CaSnO3 [Pnma] | an optimally tuned hybrid (PBE-based) | tuned fraction of short-range exact exchange: 26.4 % | second central moment of the Wannier function used in the tuning procedure: 1.01 Å²
triclinic Bi1 O4 Ta1 [P-1] | an optimally tuned hybrid (PBE-based) | tuned fraction of short-range exact exchange: 21.2 % | second central moment of the Wannier function used in the tuning procedure: 1.14 Å²
rhombohedral Br4 Cd1 Hg1 [R-3m] | an optimally tuned hybrid (PBE-based) | tuned fraction of short-range exact exchange: 33.1 % | second central moment of the Wannier function used in the tuning procedure: 2.94 Å²
tetragonal F4 Li1 Y1 [P4/nbm] | an optimally tuned hybrid (PBE-based) | tuned fraction of short-range exact exchange: 44.3 % | second central moment of the Wannier function used in the tuning procedure: 0.58 Å²
tetragonal Cu3 H4 Li1 [I-42m] | an optimally tuned hybrid (PBE-based) | tuned fraction of short-range exact exchange: 23.9 % | second central moment of the Wannier function used in the tuning procedure: 1.52 Å²
tetragonal As1 I1 Zn2 [I-42d] | an optimally tuned hybrid (PBE-based) | tuned fraction of short-range exact exchange: 30.7 % | second central moment of the Wannier function used in the tuning procedure: 3.72 Å²
monoclinic Ba1 H1 P1 Sr1 [P2_1/c] | an optimally tuned hybrid (PBE-based) | tuned fraction of short-range exact exchange: 21.9 % | second central moment of the Wannier function used in the tuning procedure: 5.39 Å²
CuGaGeSiAsP3 [P1] | an optimally tuned hybrid (PBE-based) | tuned fraction of short-range exact exchange: 20.3 % | second central moment of the Wannier function used in the tuning procedure: 3.31 Å²
chalcopyrite CuBTe2 | an optimally tuned hybrid (PBE-based) | tuned fraction of short-range exact exchange: 29.3 % | second central moment of the Wannier function used in the tuning procedure: 3.08 Å²
CdGeP2 chalcopyrite | an optimally tuned hybrid (PBE-based) | tuned fraction of short-range exact exchange: 19.3 % | second central moment of the Wannier function used in the tuning procedure: 4.08 Å²
CdIn3AsSe4 [R3m] | an optimally tuned hybrid (PBE-based) | tuned fraction of short-range exact exchange: 29.8 % | second central moment of the Wannier function used in the tuning procedure: 2.69 Å²
monoclinic Al2 O4 Pb1 [P2_1] | an optimally tuned hybrid (PBE-based) | tuned fraction of short-range exact exchange: 33.5 % | second central moment of the Wannier function used in the tuning procedure: 1.04 Å²
triclinic Al1 Ca1 Ga3 N6 Th1 [P1] | an optimally tuned hybrid (PBE-based) | tuned fraction of short-range exact exchange: 22.2 % | second central moment of the Wannier function used in the tuning procedure: 1.65 Å²
trigonal As1 Hg1 Mo1 P1 Se2 [P3m1] | an optimally tuned hybrid (PBE-based) | tuned fraction of short-range exact exchange: 37.4 % | second central moment of the Wannier function used in the tuning procedure: 4.85 Å²
tetragonal Al1 Cd2 Cu1 Te4 [I-42m] | an optimally tuned hybrid (PBE-based) | tuned fraction of short-range exact exchange: 34.4 % | second central moment of the Wannier function used in the tuning procedure: 3.47 Å²
Si16BC14N [P-42m] | an optimally tuned hybrid (PBE-based) | tuned fraction of short-range exact exchange: 25.6 % | second central moment of the Wannier function used in the tuning procedure: 1.98 Å²
Cs4Te3S3 [P1] | an optimally tuned hybrid (PBE-based) | tuned fraction of short-range exact exchange: 33.2 % | second central moment of the Wannier function used in the tuning procedure: 5.11 Å²
ZnSc2O4 spinel | an optimally tuned hybrid (PBE-based) | tuned fraction of short-range exact exchange: 26.9 % | second central moment of the Wannier function used in the tuning procedure: 1.09 Å²
orthorhombic O3 Se1 Si2 [Ima2] | an optimally tuned hybrid (PBE-based) | tuned fraction of short-range exact exchange: 49.9 % | second central moment of the Wannier function used in the tuning procedure: 3.02 Å²
Li3PbBi3ZnCl16 [P-4] | an optimally tuned hybrid (PBE-based) | tuned fraction of short-range exact exchange: 39.8 % | second central moment of the Wannier function used in the tuning procedure: 1.38 Å²
orthorhombic Ba2 Sr1 Te3 [Immm] | an optimally tuned hybrid (PBE-based) | tuned fraction of short-range exact exchange: 41.8 % | second central moment of the Wannier function used in the tuning procedure: 3.31 Å²
orthorhombic As2 Ni1 Rb2 [Cmcm] | an optimally tuned hybrid (PBE-based) | tuned fraction of short-range exact exchange: 9.9 % | second central moment of the Wannier function used in the tuning procedure: 1.09 Å²
hexagonal O7 P2 Sn1 [P6_3/m] | an optimally tuned hybrid (PBE-based) | tuned fraction of short-range exact exchange: 35.3 % | second central moment of the Wannier function used in the tuning procedure: 0.84 Å²
rhombohedral Pt1 Se2 [R-3m] | an optimally tuned hybrid (PBE-based) | tuned fraction of short-range exact exchange: 19.5 % | second central moment of the Wannier function used in the tuning procedure: 2.85 Å²
hexagonal O3 Sc1 Y1 [P6_3cm] | an optimally tuned hybrid (PBE-based) | tuned fraction of short-range exact exchange: 27.5 % | second central moment of the Wannier function used in the tuning procedure: 1.20 Å²
tetragonal Ge1 In2 N4 Zn1 [I-4] | an optimally tuned hybrid (PBE-based) | tuned fraction of short-range exact exchange: 18.9 % | second central moment of the Wannier function used in the tuning procedure: 2.08 Å²
triclinic Ge4 Hf1 S6 [P-1] | an optimally tuned hybrid (PBE-based) | tuned fraction of short-range exact exchange: 24.1 % | second central moment of the Wannier function used in the tuning procedure: 3.89 Å²
monoclinic Mg1 P4 Si2 Zn1 [Pc] | an optimally tuned hybrid (PBE-based) | tuned fraction of short-range exact exchange: 26.3 % | second central moment of the Wannier function used in the tuning procedure: 2.94 Å²
GaGe2Si2As [P3m1] | an optimally tuned hybrid (PBE-based) | tuned fraction of short-range exact exchange: 24.9 % | second central moment of the Wannier function used in the tuning procedure: 4.11 Å²
orthorhombic Al1 As1 O4 [Cmcm] | an optimally tuned hybrid (PBE-based) | tuned fraction of short-range exact exchange: 32.0 % | second central moment of the Wannier function used in the tuning procedure: 0.86 Å²
double perovskite Sr2YBiO6 | an optimally tuned hybrid (PBE-based) | tuned fraction of short-range exact exchange: 23.1 % | second central moment of the Wannier function used in the tuning procedure: 1.16 Å²
MgMoTeO6 [P21212] | an optimally tuned hybrid (PBE-based) | tuned fraction of short-range exact exchange: 27.6 % | second central moment of the Wannier function used in the tuning procedure: 1.00 Å²